cubic Ge1 Pb1 (space group #216) (at 4.5 GPa) was studied in DFT-r2SCAN (remark: doubtful), where its H − H(NiAs-type) equals 38.50 meV per atom. Within MACE-MPA-0 (machine-learned potential), MnS (space group F-43m) (at 2 GPa) is found to have a H − H(NiAs-type) of 74.10 meV per atom.